Computed values

r2SCAN ΔSCF predicts that an O atom (neighbours Ga at 1.88 Å (which has 4 O), Zn at 1.97 Å (4 O), Zn at 2.02 Å (4 O), Zn at 2.42 Å (5 O)) in non-crystalline Ga-Zn oxide of metal composition Ga:Zn = 1:2 (pristine, quenched model 7) (remark: not checked against measurements; a learned potential made the glass) has an O 1s BE shift vs. mean O BE of the defect-free film of -0.27 eV.